DFT results

## Hf2CuGe2 (space group C2/m), (010) surface, 7.6 Å film
DFT-r2SCAN results
theoretical band gap: 0.00 eV